Simulation summary

According to rSCAN, Rb4I3BrF4 (Amm2, No. 38) (remark: doubtful: it includes the strain energy of another functional's geometry) has an energy of mixing from RbBrF and RbIF in the I4/mmm structure of -4.949 meV/atom.